Simulation summary

r²SCAN run on Mo20FeSi42 (molybdenum iron silicide) [Immm] finished: average volume per atom = 13 Å³/atom
r2SCAN+rVV10 run on InPb2Te2Br [Immm] finished: average volume per atom = 34 Å³/atom
r²SCAN run on InBO2 [P41] finished: average volume per atom = 15 Å³/atom
r2SCAN+U run on CaTiV2O7 (calcium titanium vanadium oxide) [Pnma] finished: average volume per atom = 13 Å³/atom
r²SCAN run on HfTaN2 (hafnium tantalum nitride) [P4/mmm] finished: average volume per atom = 11 Å³/atom
r²SCAN run on Al2Ca4Sb2Se3 [C2/m] finished: average volume per atom = 27 Å³/atom
r²SCAN run on Ti2W7N10 (titanium tungsten nitride) [P4/mbm], spin-paired calculation finished: average volume per atom = 11 Å³/atom
r2SCAN+rVV10 run on LiGe3P3 [P4/m] finished: average volume per atom = 23 Å³/atom
r²SCAN run on NaBiNi2Te2 (sodium bismuth nickel telluride) [P6_3/mmc] finished: average volume per atom = 22 Å³/atom
r²SCAN run on SrPbAl4O14B4 [P-1] finished: average volume per atom = 12 Å³/atom
r²SCAN run on Ta7Nb2InS2 [P4/mmm] finished: average volume per atom = 19 Å³/atom
r²SCAN run on Sc4Mg23 [F-43m] finished: average volume per atom = 23 Å³/atom
r²SCAN run on Zr3TeO8 [P1] finished: average volume per atom = 12 Å³/atom
HSE run on MgNiZrTi3O10 [P2/m] finished: average volume per atom = 12 Å³/atom
r2SCAN+rVV10 run on RbCuSe (rubidium copper selenide) [Pnma] finished: average volume per atom = 32 Å³/atom
r2SCAN+rVV10 run on Li2CuF4 (lithium copper fluoride) [Fd-3m] finished: average volume per atom = 10 Å³/atom
HSE run on CdCuGeO4 [P4_122] finished: average volume per atom = 11 Å³/atom
r2SCAN+rVV10 run on TlCrReO8 (thallium chromium rhenium oxide) [P-3] finished: average volume per atom = 16 Å³/atom
r²SCAN run on ordered Sr0.4Ca0.6F2 [R-3m] finished: average volume per atom = 15 Å³/atom
HSE run on Tb7BiO12 (terbium bismuth oxide) [Pa-3] finished: average volume per atom = 15 Å³/atom
r²SCAN run on MgThO3 (magnesium thorium oxide) [Pnma] finished: average volume per atom = 12 Å³/atom
r²SCAN run on AcN2 [P3121] finished: average volume per atom = 16 Å³/atom
r²SCAN run on Tl2MgSiP4 [I-42m] finished: average volume per atom = 24 Å³/atom
r2SCAN+rVV10 run on ordered AlSb0.5As0.5 [Pmm2] finished: average volume per atom = 26 Å³/atom
r²SCAN run on Sr3SiC2O4 [Pnma] finished: average volume per atom = 18 Å³/atom
r²SCAN run on Zn3RhThSr2K [P3m1] finished: average volume per atom = 34 Å³/atom
r²SCAN run on Li3SrSiO3N [P-1] finished: average volume per atom = 11 Å³/atom
r²SCAN run on La6WO12 [R-3] finished: average volume per atom = 16 Å³/atom
GGA-PBEsol run on CrGe2 (chromium germanide) [I4/mcm] finished: average volume per atom = 14 Å³/atom
r²SCAN run on MoNiB (molybdenum nickel boride) [Pnma] finished: average volume per atom = 10 Å³/atom
r2SCAN+rVV10 run on BiVMoO7 [P-1] finished: average volume per atom = 13 Å³/atom
r²SCAN run on Ta-Ru-Be compound TaRuBe2 [Fm-3m] finished: average volume per atom = 12 Å³/atom